Calculated properties

LAK on r²SCAN geometries run on amorphous indium-gallium oxide (2:1 In:Ga), H atom (of a hydroxyl; nearest O at 0.968 and 2.29 Å; its O has In at 2.18 Å (which has 5 O), In at 2.18 Å (6 O)) at interstitial H (charge -1; as a hydroxyl; nearest metals In at 2.5 Å, In at 2.6 Å, In at 2.7 Å, Ga at 2.8 Å and Ga at 3.1 Å) (remark: such values missed their lab check, which had only other elements; a learned potential made the glass; metals trap two of the electrons, and in HSE06 such forms are almost never as stable as charge +1; includes a lasting rearrangement of the glass) finished: ²H C_Q = 0.297 MHz, electric field gradient asymmetry parameter = 0.08